Relaxed structures from a DFT study of the reaction Ge-H* + Ti(OiPr)4 → Ge-Ti(OiPr)3* + iPrOH (ligand exchange on a hydrogen-ended surface) on Ge(100)-(2×1), with one H on each dimer atom

They can include metastable forms and reference structures, such as a clean host or a free molecule. Learned potentials proposed many of the starting structures, and made any amorphous part.

A slab (C12Ge56H52O4Ti), relaxed in r2SCAN+rVV10 with the first 32 atoms held:
125
Lattice="11.3135 0 0 0 11.3135 0 0 0 32.5" pbc="T T F"
H 3.677 0.849 6.007
H 9.331 0.846 6
H 4.808 1.98 6.007
H 10.467 1.982 6
H 0.846 3.674 6
H 6.505 3.677 6.007
H 1.982 4.811 6
H 7.637 4.808 6.007
H 3.674 6.503 6
H 9.334 6.505 6.007
H 4.811 7.639 6
H 10.465 7.637 6.007
H 0.849 9.334 6.007
H 6.503 9.331 6
H 1.98 10.465 6.007
H 7.639 10.467 6
Ge 2.828 0 6.937
Ge 8.485 0 6.937
Ge 0 2.828 6.937
Ge 5.657 2.828 6.937
Ge 2.828 5.657 6.937
Ge 8.485 5.657 6.937
Ge 0 8.485 6.937
Ge 5.657 8.485 6.937
Ge 1.414 1.414 8.352
Ge 7.071 1.414 8.352
Ge 4.243 4.243 8.352
Ge 9.899 4.243 8.352
Ge 1.414 7.071 8.352
Ge 7.071 7.071 8.352
Ge 4.243 9.899 8.352
Ge 9.899 9.899 8.352
Ge 11.292 0.022 9.757
Ge 2.807 2.849 9.756
Ge 8.507 2.805 9.758
Ge 0.022 5.637 9.758
Ge 5.636 5.679 9.758
Ge 2.85 8.463 9.759
Ge 8.462 8.507 9.757
Ge 5.681 11.29 9.757
Ge 4.244 1.413 11.079
Ge 7.072 4.243 11.083
Ge 9.897 7.072 11.084
Ge 1.412 9.899 11.086
Ge 1.416 4.244 11.25
Ge 9.897 1.41 11.254
Ge 4.246 7.073 11.254
Ge 7.07 9.896 11.255
Ge 5.654 2.83 12.44
Ge 8.487 5.655 12.446
Ge 11.303 8.492 12.448
Ge 2.836 11.309 12.442
Ge 0.001 2.829 12.703
Ge 2.833 5.658 12.709
Ge 5.66 8.482 12.722
Ge 8.483 11.307 12.716
Ge 1.5 1.337 13.983
Ge 6.984 1.493 13.992
Ge 4.329 4.164 14.003
Ge 9.823 4.32 13.998
Ge 7.159 6.983 14.01
Ge 1.329 7.153 13.987
Ge 9.97 9.814 14.023
Ge 4.163 9.98 14.013
Ge 7.957 3.349 15.245
Ge 2.28 9.019 15.248
Ge 0.535 10.796 15.244
Ge 5.119 0.545 15.257
Ge 3.352 2.304 15.253
Ge 6.197 5.119 15.266
Ge 10.795 6.181 15.255
Ge 9.022 7.932 15.277
H 5.494 0.195 16.704
H 2.97 2.676 16.698
H 8.342 2.944 16.677
H 5.836 5.491 16.71
H 11.198 5.814 16.691
H 8.639 8.26 16.726
H 2.608 8.645 16.701
H 0.208 11.194 16.692
H 9.034 0.501 17.068
H 7.85 10.493 17.112
H 4.881 8.166 17.169
H 8.735 5.226 17.684
C 8.463 11.156 17.728
H 10.072 9.761 17.989
H 7.796 0.458 18.338
C 5.052 8.095 18.254
H 4.363 6.045 18.363
O 6.41 7.739 18.428
H 5.48 10.193 18.516
C 9.391 10.351 18.622
H 10.084 3.412 18.688
H 3.105 7.252 18.678
H 3.764 9.781 18.686
H 10.948 4.956 18.819
C 8.797 5.142 18.782
C 4.159 7.009 18.832
H 10.843 0.605 18.946
H 7.484 3.424 18.862
C 4.782 9.446 18.896
H 6.655 4.98 19.027
C 10.07 4.402 19.151
C 7.558 4.425 19.292
O 8.857 6.456 19.305
O 8.637 9.462 19.414
C 10.219 11.241 19.534
Ti 7.781 7.881 19.592
H 4.338 6.919 19.907
H 4.91 9.374 19.979
H 9.561 0.523 20.171
H 10.129 4.278 20.235
H 10.866 10.638 20.172
H 7.607 4.328 20.379
O 7.087 7.821 21.259
H 6.158 6.021 21.595
C 6.627 6.836 22.168
H 8.551 5.867 22.263
H 4.754 7.864 22.479
C 7.806 6.277 22.946
C 5.58 7.465 23.07
H 8.275 7.072 23.529
H 7.483 5.487 23.627
H 6.024 8.283 23.64
H 5.181 6.727 23.769

A slab (C12Ge56H52O4Ti), relaxed in r2SCAN+rVV10 with the first 32 atoms held:
125
Lattice="11.3135 0 0 0 11.3135 0 0 0 32.5" pbc="T T F"
H 3.677 0.849 6.007
H 9.331 0.846 6
H 4.808 1.98 6.007
H 10.467 1.982 6
H 0.846 3.674 6
H 6.505 3.677 6.007
H 1.982 4.811 6
H 7.637 4.808 6.007
H 3.674 6.503 6
H 9.334 6.505 6.007
H 4.811 7.639 6
H 10.465 7.637 6.007
H 0.849 9.334 6.007
H 6.503 9.331 6
H 1.98 10.465 6.007
H 7.639 10.467 6
Ge 2.828 0 6.937
Ge 8.485 0 6.937
Ge 0 2.828 6.937
Ge 5.657 2.828 6.937
Ge 2.828 5.657 6.937
Ge 8.485 5.657 6.937
Ge 0 8.485 6.937
Ge 5.657 8.485 6.937
Ge 1.414 1.414 8.352
Ge 7.071 1.414 8.352
Ge 4.243 4.243 8.352
Ge 9.899 4.243 8.352
Ge 1.414 7.071 8.352
Ge 7.071 7.071 8.352
Ge 4.243 9.899 8.352
Ge 9.899 9.899 8.352
Ge 11.291 0.021 9.758
Ge 8.507 2.807 9.759
Ge 2.807 2.851 9.756
Ge 0.019 5.635 9.757
Ge 5.635 5.679 9.758
Ge 2.851 8.464 9.758
Ge 8.464 8.508 9.757
Ge 5.681 11.289 9.757
Ge 4.243 1.412 11.078
Ge 7.071 4.245 11.085
Ge 9.898 7.073 11.084
Ge 1.414 9.898 11.084
Ge 1.411 4.241 11.249
Ge 9.897 1.411 11.254
Ge 4.246 7.073 11.254
Ge 7.075 9.9 11.255
Ge 2.827 0.004 12.441
Ge 5.661 2.819 12.44
Ge 8.478 5.667 12.448
Ge 0.001 8.483 12.447
Ge 11.312 2.825 12.71
Ge 2.826 5.657 12.702
Ge 5.663 8.488 12.716
Ge 8.488 11.31 12.722
Ge 1.491 1.328 14.004
Ge 6.99 1.495 14.013
Ge 4.317 4.154 13.979
Ge 9.817 4.329 13.988
Ge 7.156 7 14.022
Ge 1.336 7.147 14.002
Ge 9.987 9.811 14.011
Ge 4.165 9.988 13.992
Ge 7.948 3.379 15.245
Ge 6.17 5.121 15.239
Ge 2.309 9.015 15.244
Ge 5.113 0.539 15.259
Ge 3.351 2.305 15.255
Ge 10.788 6.176 15.259
Ge 9.037 7.948 15.277
Ge 0.538 10.773 15.265
H 5.468 0.166 16.706
H 2.98 2.689 16.699
H 8.316 3.057 16.701
H 5.765 5.44 16.687
H 11.152 5.771 16.696
H 8.702 8.331 16.726
H 2.715 8.638 16.677
H 0.169 11.13 16.71
H 6.404 9.05 17.033
H 5.07 7.883 17.099
H 8.758 0.799 17.153
H 0.483 8.287 17.664
C 5.767 8.468 17.704
H 7.157 6.852 17.946
C 8.871 0.629 18.235
H 10.908 1.364 18.248
H 5.19 9.164 18.319
O 9.243 10.588 18.395
H 6.791 0.169 18.585
C 6.607 7.559 18.584
H 7.177 1.895 18.703
H 9.692 2.583 18.663
H 2.312 6.976 18.679
C 9.967 1.532 18.775
H 0.791 6.07 18.783
C 0.548 8.216 18.764
C 7.54 0.888 18.921
H 2.238 9.561 18.908
H 5.04 6.145 19.043
H 0.661 10.36 19.017
C 1.317 6.959 19.131
O 10.543 8.115 19.263
O 7.554 8.325 19.292
C 1.223 9.468 19.301
Ti 9.11 9.192 19.532
C 5.761 6.773 19.571
H 10.122 1.323 19.837
H 7.657 0.791 20.004
H 6.39 6.133 20.191
H 1.429 6.893 20.216
H 5.212 7.458 20.222
H 1.275 9.42 20.391
O 9.089 9.836 21.223
H 7.137 10.256 21.706
C 8.09 10.036 22.211
H 8.611 0.805 22.447
H 7.644 7.934 22.377
C 7.929 8.764 23.026
C 8.488 11.227 23.064
H 8.872 8.515 23.517
H 9.436 11.024 23.567
H 7.727 0.117 23.82
H 7.159 8.889 23.789

A slab (C12Ge56H52O4Ti), relaxed in r2SCAN+rVV10 with the first 32 atoms held:
125
Lattice="11.3135 0 0 0 11.3135 0 0 0 32.5" pbc="T T F"
H 3.677 0.849 6.007
H 9.331 0.846 6
H 4.808 1.98 6.007
H 10.467 1.982 6
H 0.846 3.674 6
H 6.505 3.677 6.007
H 1.982 4.811 6
H 7.637 4.808 6.007
H 3.674 6.503 6
H 9.334 6.505 6.007
H 4.811 7.639 6
H 10.465 7.637 6.007
H 0.849 9.334 6.007
H 6.503 9.331 6
H 1.98 10.465 6.007
H 7.639 10.467 6
Ge 2.828 0 6.937
Ge 8.485 0 6.937
Ge 0 2.828 6.937
Ge 5.657 2.828 6.937
Ge 2.828 5.657 6.937
Ge 8.485 5.657 6.937
Ge 0 8.485 6.937
Ge 5.657 8.485 6.937
Ge 1.414 1.414 8.352
Ge 7.071 1.414 8.352
Ge 4.243 4.243 8.352
Ge 9.899 4.243 8.352
Ge 1.414 7.071 8.352
Ge 7.071 7.071 8.352
Ge 4.243 9.899 8.352
Ge 9.899 9.899 8.352
Ge 11.293 0.023 9.758
Ge 2.805 2.849 9.756
Ge 8.507 2.805 9.757
Ge 0.021 5.637 9.759
Ge 5.636 5.682 9.757
Ge 2.849 8.464 9.759
Ge 8.461 8.506 9.757
Ge 5.681 11.29 9.758
Ge 4.243 1.412 11.079
Ge 7.073 4.245 11.079
Ge 9.895 7.072 11.085
Ge 1.414 9.902 11.087
Ge 1.416 4.243 11.25
Ge 9.898 1.411 11.253
Ge 4.246 7.076 11.254
Ge 7.071 9.895 11.256
Ge 5.65 2.837 12.433
Ge 8.489 5.649 12.449
Ge 11.299 8.498 12.445
Ge 2.842 11.305 12.447
Ge 0 2.828 12.706
Ge 2.832 5.66 12.705
Ge 5.66 8.483 12.725
Ge 8.484 11.308 12.714
Ge 1.503 1.335 13.982
Ge 6.98 1.498 13.976
Ge 4.329 4.17 14.001
Ge 9.824 4.318 14.01
Ge 7.158 6.978 14.006
Ge 1.326 7.156 13.975
Ge 9.97 9.817 14.029
Ge 4.169 9.981 14.028
Ge 3.352 2.31 15.249
Ge 7.95 3.342 15.245
Ge 0.544 10.792 15.248
Ge 5.125 0.56 15.259
Ge 6.196 5.118 15.273
Ge 10.798 6.188 15.255
Ge 9.016 7.932 15.275
Ge 2.283 9.006 15.25
H 5.523 0.249 16.708
H 2.968 2.682 16.693
H 8.309 2.914 16.676
H 5.835 5.481 16.721
H 11.222 5.838 16.688
H 8.611 8.26 16.719
H 2.601 8.598 16.699
H 0.226 11.201 16.696
H 5.852 8.939 17.002
H 8.055 10.665 17.101
H 9.265 0.612 17.402
H 9.236 4.826 17.689
H 4.385 9.534 17.8
H 10.184 9.656 17.881
C 8.65 11.157 17.874
H 4.663 7.048 18.043
C 5.36 9.075 17.97
H 7.965 0.328 18.575
H 5.969 9.76 18.566
C 9.52 10.149 18.608
C 5.218 7.746 18.686
H 10.73 3.246 18.849
H 0.163 4.854 18.794
C 9.317 4.874 18.785
O 6.498 7.181 18.893
H 8.159 3.08 19.124
H 7.194 4.567 19.061
O 9.289 6.244 19.148
H 11.025 0.248 19.242
C 10.647 4.277 19.204
O 8.702 9.162 19.188
C 8.138 4.137 19.4
Ti 8.11 7.521 19.633
C 10.372 10.804 19.682
H 3.473 8.238 19.86
C 4.492 7.877 20.015
H 10.995 10.061 20.182
H 10.732 4.276 20.294
H 9.734 11.282 20.428
H 8.185 4.21 20.49
H 4.45 6.913 20.522
H 5.019 8.581 20.664
O 7.925 7.429 21.427
H 10.161 8.636 22.203
H 9.356 6.297 22.347
C 8.67 7.123 22.588
C 9.485 8.337 23.005
H 8.819 9.175 23.222
H 7.131 5.811 23.339
C 7.71 6.671 23.676
H 7.017 7.479 23.919
H 10.077 8.12 23.896
H 8.255 6.394 24.58

A slab (C12Ge56H52O4Ti), relaxed in r2SCAN+rVV10 with the first 32 atoms held:
125
Lattice="11.3135 0 0 0 11.3135 0 0 0 32.5" pbc="T T F"
H 3.677 0.848 6.007
H 9.331 0.846 6
H 4.808 1.98 6.007
H 10.467 1.982 6
H 0.846 3.674 6
H 6.505 3.677 6.007
H 1.982 4.811 6
H 7.637 4.808 6.007
H 3.674 6.503 6
H 9.334 6.505 6.007
H 4.811 7.639 6
H 10.465 7.637 6.007
H 0.848 9.334 6.007
H 6.503 9.331 6
H 1.98 10.465 6.007
H 7.639 10.467 6
Ge 2.828 0 6.937
Ge 8.485 0 6.937
Ge 0 2.828 6.937
Ge 5.657 2.828 6.937
Ge 2.828 5.657 6.937
Ge 8.485 5.657 6.937
Ge 0 8.485 6.937
Ge 5.657 8.485 6.937
Ge 1.414 1.414 8.352
Ge 7.071 1.414 8.352
Ge 4.243 4.243 8.352
Ge 9.899 4.243 8.352
Ge 1.414 7.071 8.352
Ge 7.071 7.071 8.352
Ge 4.243 9.899 8.352
Ge 9.899 9.899 8.352
Ge 11.291 0.019 9.759
Ge 8.508 2.804 9.757
Ge 2.805 2.854 9.756
Ge 0.021 5.638 9.759
Ge 5.632 5.679 9.758
Ge 2.848 8.463 9.758
Ge 8.467 8.506 9.76
Ge 5.683 11.29 9.756
Ge 4.245 1.417 11.073
Ge 7.069 4.239 11.077
Ge 9.903 7.075 11.092
Ge 1.41 9.895 11.088
Ge 9.899 1.412 11.255
Ge 1.412 4.246 11.254
Ge 4.238 7.071 11.253
Ge 7.077 9.9 11.254
Ge 2.831 0.006 12.429
Ge 5.658 2.825 12.441
Ge 8.481 5.652 12.436
Ge 0.002 8.485 12.469
Ge 11.312 2.829 12.71
Ge 2.821 5.661 12.719
Ge 5.657 8.486 12.703
Ge 8.491 11.31 12.722
Ge 1.496 1.328 13.988
Ge 6.987 1.494 14.004
Ge 4.321 4.156 13.993
Ge 9.815 4.33 13.996
Ge 7.152 6.988 13.988
Ge 1.332 7.151 14.035
Ge 9.985 9.822 14.03
Ge 4.157 9.983 13.979
Ge 6.181 5.126 15.247
Ge 5.117 0.527 15.25
Ge 3.355 2.295 15.251
Ge 7.953 3.362 15.257
Ge 10.767 6.183 15.277
Ge 9.002 7.951 15.263
Ge 2.311 9.029 15.262
Ge 0.549 10.79 15.272
H 5.483 0.144 16.696
H 2.978 2.674 16.696
H 8.33 2.984 16.704
H 5.783 5.504 16.685
H 11.103 5.76 16.714
H 8.578 8.31 16.692
H 2.756 8.7 16.689
H 0.226 11.199 16.712
H 9.054 11.219 17.207
H 8.272 5.985 17.676
H 2.316 6.625 17.703
H 7.357 9.731 18.209
O 0.763 7.76 18.342
O 10.024 9.835 18.325
C 9.147 10.938 18.269
H 10.73 1.046 18.645
H 7.087 0.086 18.736
C 1.855 6.914 18.66
H 0.647 5.125 18.759
C 8.309 6.095 18.772
H 6.674 7.51 18.785
C 7.774 10.552 18.793
C 9.745 0.79 19.039
H 9.103 1.67 18.964
H 9.673 4.435 19.002
H 6.183 5.828 19.037
H 3.192 8.583 18.966
H 7.962 3.999 19.134
O 9.283 7.063 19.073
Ti 10.551 8.322 19.154
C 6.951 6.57 19.264
C 8.704 4.761 19.382
C 1.377 5.657 19.37
C 2.87 7.683 19.491
H 2.215 4.985 19.57
H 3.749 7.066 19.695
H 7.847 10.233 19.837
H 9.853 0.522 20.093
H 0.908 5.918 20.323
H 6.98 6.724 20.345
H 2.42 7.98 20.441
H 8.765 4.848 20.469
O 10.907 8.64 20.886
H 8.72 7.578 22.023
H 10.089 6.47 22.176
H 9.111 10.097 22.238
C 10.62 8.561 22.263
C 9.669 7.409 22.538
H 10.756 10.701 22.498
C 10.063 9.894 22.735
H 0.259 8.371 22.778
H 9.475 7.316 23.608
H 9.895 9.883 23.814

A slab (C9Ge56H44O3Ti), relaxed in r2SCAN+rVV10 with the first 32 atoms held:
113
Lattice="11.3135 0 0 0 11.3135 0 0 0 32.5" pbc="T T F"
H 3.677 0.849 6.007
H 9.331 0.846 6
H 4.808 1.98 6.007
H 10.467 1.982 6
H 0.846 3.674 6
H 6.505 3.677 6.007
H 1.982 4.811 6
H 7.637 4.808 6.007
H 3.674 6.503 6
H 9.334 6.505 6.007
H 4.811 7.639 6
H 10.465 7.637 6.007
H 0.849 9.334 6.007
H 6.503 9.331 6
H 1.98 10.465 6.007
H 7.639 10.467 6
Ge 2.828 0 6.937
Ge 8.485 0 6.937
Ge 0 2.828 6.937
Ge 5.657 2.828 6.937
Ge 2.828 5.657 6.937
Ge 8.485 5.657 6.937
Ge 0 8.485 6.937
Ge 5.657 8.485 6.937
Ge 1.414 1.414 8.352
Ge 7.071 1.414 8.352
Ge 4.243 4.243 8.352
Ge 9.899 4.243 8.352
Ge 1.414 7.071 8.352
Ge 7.071 7.071 8.352
Ge 4.243 9.899 8.352
Ge 9.899 9.899 8.352
Ge 11.293 0.023 9.76
Ge 2.806 2.85 9.757
Ge 8.508 2.805 9.757
Ge 0.021 5.637 9.756
Ge 5.634 5.68 9.759
Ge 2.849 8.464 9.759
Ge 8.461 8.507 9.757
Ge 5.681 11.29 9.755
Ge 4.244 1.411 11.08
Ge 7.073 4.243 11.081
Ge 9.895 7.069 11.081
Ge 1.413 9.899 11.089
Ge 1.413 4.245 11.249
Ge 9.899 1.415 11.255
Ge 4.244 7.075 11.256
Ge 7.067 9.898 11.254
Ge 5.654 2.831 12.438
Ge 8.488 5.653 12.446
Ge 11.3 8.486 12.445
Ge 2.838 11.309 12.447
Ge -0.001 2.837 12.712
Ge 2.824 5.66 12.709
Ge 5.665 8.478 12.722
Ge 8.486 11.309 12.711
Ge 1.501 1.338 13.988
Ge 6.991 1.498 13.989
Ge 4.328 4.169 13.997
Ge 9.824 4.337 14.013
Ge 7.193 7.011 14.005
Ge 1.313 7.148 13.993
Ge 9.953 9.797 14.011
Ge 4.169 9.977 14.016
Ge 7.951 3.361 15.248
Ge 6.2 5.139 15.24
Ge 2.275 9.016 15.237
Ge 0.523 10.786 15.224
Ge 5.131 0.545 15.255
Ge 3.36 2.305 15.253
Ge 10.747 6.232 15.267
Ge 8.969 8.013 15.385
H 5.526 0.205 16.704
H 2.982 2.676 16.701
H 8.307 2.969 16.697
H 5.827 5.476 16.695
H 11.186 5.817 16.69
H 2.593 8.634 16.695
H 0.196 11.167 16.679
H 9.475 0.394 17.518
H 4.594 9.434 17.456
H 4.626 6.993 17.811
O 6.505 8.9 17.835
Ti 8.147 8.226 17.853
H 7.818 0.155 18.097
H 9.245 4.779 18.099
C 5.169 9.025 18.295
C 8.845 0.355 18.409
O 8.258 6.525 18.352
C 4.614 7.665 18.67
O 9.258 9.317 18.724
H 8.875 1.334 18.892
H 6.939 4.304 18.855
C 8.818 5.36 18.927
H 0.127 10.813 18.936
H 3.583 7.759 19.018
H 5.558 10.97 19.146
H 10.683 6.341 19.379
C 5.136 10.011 19.449
C 9.343 10.59 19.355
H 5.215 7.219 19.467
C 7.713 4.553 19.582
H 4.107 10.175 19.777
C 10.777 10.809 19.803
C 9.924 5.746 19.891
H 8.114 3.625 19.995
H 8.69 10.556 20.239
H 10.873 0.452 20.319
H 10.401 4.855 20.303
H 5.712 9.623 20.293
H 7.259 5.125 20.395
H 11.091 10.012 20.479
H 9.517 6.338 20.714

A slab (C9Ge56H44O3Ti), relaxed in r2SCAN+rVV10 with the first 32 atoms held:
113
Lattice="11.3135 0 0 0 11.3135 0 0 0 32.5" pbc="T T F"
H 3.677 0.849 6.007
H 9.331 0.846 6
H 4.808 1.98 6.007
H 10.467 1.982 6
H 0.846 3.674 6
H 6.505 3.677 6.007
H 1.982 4.811 6
H 7.637 4.808 6.007
H 3.674 6.503 6
H 9.334 6.505 6.007
H 4.811 7.639 6
H 10.465 7.637 6.007
H 0.849 9.334 6.007
H 6.503 9.331 6
H 1.98 10.465 6.007
H 7.639 10.467 6
Ge 2.828 0 6.937
Ge 8.485 0 6.937
Ge 0 2.828 6.937
Ge 5.657 2.828 6.937
Ge 2.828 5.657 6.937
Ge 8.485 5.657 6.937
Ge 0 8.485 6.937
Ge 5.657 8.485 6.937
Ge 1.414 1.414 8.352
Ge 7.071 1.414 8.352
Ge 4.243 4.243 8.352
Ge 9.899 4.243 8.352
Ge 1.414 7.071 8.352
Ge 7.071 7.071 8.352
Ge 4.243 9.899 8.352
Ge 9.899 9.899 8.352
Ge 11.29 0.022 9.758
Ge 8.506 2.808 9.76
Ge 2.807 2.851 9.757
Ge 0.02 5.636 9.756
Ge 5.634 5.677 9.759
Ge 2.852 8.462 9.757
Ge 8.463 8.509 9.757
Ge 5.681 11.289 9.756
Ge 4.246 1.414 11.079
Ge 7.071 4.244 11.09
Ge 9.899 7.073 11.082
Ge 1.412 9.897 11.08
Ge 1.413 4.244 11.25
Ge 9.896 1.413 11.255
Ge 4.243 7.07 11.255
Ge 7.071 9.901 11.254
Ge 2.825 0.004 12.434
Ge 5.661 2.82 12.448
Ge 8.481 5.67 12.449
Ge 0.002 8.481 12.444
Ge 11.31 2.834 12.708
Ge 2.822 5.657 12.713
Ge 5.663 8.481 12.712
Ge 8.491 11.306 12.72
Ge 1.49 1.332 13.993
Ge 6.994 1.488 14.016
Ge 4.322 4.157 13.993
Ge 9.821 4.341 13.995
Ge 7.175 7.017 14.021
Ge 1.32 7.145 14.011
Ge 9.961 9.781 14.003
Ge 4.157 9.98 13.982
Ge 7.956 3.376 15.244
Ge 6.186 5.132 15.237
Ge 2.295 9.021 15.242
Ge 0.52 10.773 15.233
Ge 5.11 0.523 15.251
Ge 3.353 2.296 15.252
Ge 10.739 6.222 15.265
Ge 8.964 8.007 15.386
H 5.447 0.118 16.697
H 2.981 2.67 16.701
H 8.34 3.047 16.7
H 5.802 5.449 16.694
H 11.156 5.782 16.687
H 2.681 8.671 16.692
H 0.187 11.146 16.689
H 5.399 7.799 17.185
H 7.602 0.96 17.406
Ti 8.695 8.732 17.876
O 7.968 10.352 17.913
H 10.009 0.754 17.955
H 0.832 7.711 18.046
C 7.908 0.402 18.299
C 5.293 8.002 18.253
O 10.397 8.668 18.381
H 5.431 9.074 18.415
O 7.626 7.495 18.591
H 4.278 7.73 18.55
C 9.274 0.883 18.75
H 1.29 10.03 18.782
H 6.156 6.138 18.885
C 0.284 8.129 18.902
H 5.886 0.191 19.029
H 9.234 1.941 19.015
C 6.314 7.211 19.053
C 6.85 0.565 19.375
H 10.677 6.242 19.396
C 1.101 9.248 19.518
H 9.605 0.315 19.623
H 6.737 1.62 19.635
C 11.275 7.015 19.881
H 2.061 8.867 19.873
H 7.139 0.015 20.274
H 0.879 6.559 20.258
H 0.566 9.685 20.364
C 6.234 7.503 20.541
H 10.71 7.412 20.728
H 6.368 8.573 20.72
H 5.26 7.207 20.935
H 7.008 6.958 21.082

A slab (C9Ge56H44O3Ti), relaxed in r2SCAN+rVV10 with the first 32 atoms held:
113
Lattice="11.3135 0 0 0 11.3135 0 0 0 32.5" pbc="T T F"
H 3.677 0.849 6.007
H 9.331 0.846 6
H 4.808 1.98 6.007
H 10.467 1.982 6
H 0.846 3.674 6
H 6.505 3.677 6.007
H 1.982 4.811 6
H 7.637 4.808 6.007
H 3.674 6.503 6
H 9.334 6.505 6.007
H 4.811 7.639 6
H 10.465 7.637 6.007
H 0.849 9.334 6.007
H 6.503 9.331 6
H 1.98 10.465 6.007
H 7.639 10.467 6
Ge 2.828 0 6.937
Ge 8.485 0 6.937
Ge 0 2.828 6.937
Ge 5.657 2.828 6.937
Ge 2.828 5.657 6.937
Ge 8.485 5.657 6.937
Ge 0 8.485 6.937
Ge 5.657 8.485 6.937
Ge 1.414 1.414 8.352
Ge 7.071 1.414 8.352
Ge 4.243 4.243 8.352
Ge 9.899 4.243 8.352
Ge 1.414 7.071 8.352
Ge 7.071 7.071 8.352
Ge 4.243 9.899 8.352
Ge 9.899 9.899 8.352
Ge 11.293 0.024 9.759
Ge 2.806 2.849 9.756
Ge 8.507 2.807 9.76
Ge 0.021 5.635 9.755
Ge 5.635 5.679 9.759
Ge 2.85 8.464 9.761
Ge 8.461 8.507 9.756
Ge 5.68 11.29 9.756
Ge 4.243 1.411 11.079
Ge 7.074 4.248 11.088
Ge 9.896 7.069 11.077
Ge 1.41 9.899 11.089
Ge 1.412 4.241 11.248
Ge 9.9 1.414 11.257
Ge 4.245 7.073 11.256
Ge 7.07 9.899 11.252
Ge 5.653 2.83 12.437
Ge 11.296 8.487 12.442
Ge 2.833 11.312 12.447
Ge 8.492 5.661 12.452
Ge 0 2.834 12.715
Ge 2.822 5.656 12.705
Ge 5.669 8.479 12.719
Ge 8.491 11.304 12.713
Ge 1.496 1.331 14
Ge 6.991 1.494 13.985
Ge 4.321 4.163 13.996
Ge 9.829 4.34 14.015
Ge 7.197 7.02 14.015
Ge 1.309 7.143 13.982
Ge 9.951 9.785 14.019
Ge 4.166 9.972 14.006
Ge 5.131 0.536 15.249
Ge 7.948 3.364 15.238
Ge 6.199 5.138 15.224
Ge 2.274 9.008 15.223
Ge 0.522 10.771 15.232
Ge 3.36 2.298 15.259
Ge 10.75 6.234 15.272
Ge 8.961 8.016 15.422
H 5.533 0.177 16.694
H 2.992 2.672 16.708
H 8.281 2.996 16.698
H 5.845 5.468 16.685
H 11.217 5.811 16.681
H 2.589 8.628 16.681
H 0.214 11.107 16.698
H 4.734 9.025 17.231
H 9.807 1.046 17.47
H 9.168 5.133 17.921
H 4.654 6.651 17.941
Ti 8.294 8.464 17.935
O 6.536 8.549 18.003
C 5.144 8.74 18.206
H 7.662 0.226 18.367
C 9.646 1.012 18.547
O 9.027 10.009 18.481
O 9.033 7.017 18.67
C 4.504 7.447 18.671
H 3.43 7.591 18.804
H 9.326 2.004 18.875
H 6.903 5.441 18.877
C 9.054 5.617 18.902
H 5.438 10.775 18.878
C 8.59 11.298 18.905
H 10.592 0.767 19.034
C 4.919 9.87 19.194
H 11.172 5.643 19.295
H 3.852 10.092 19.263
C 7.742 5.175 19.522
H 4.934 7.136 19.626
H 7.735 4.091 19.663
C 10.256 5.281 19.763
H 10.337 4.2 19.895
H 5.276 9.583 20.186
C 8.315 11.259 20.398
H 7.604 5.653 20.494
H 7.58 10.488 20.635
H 7.927 0.907 20.738
H 10.157 5.746 20.746
H 9.236 11.041 20.942
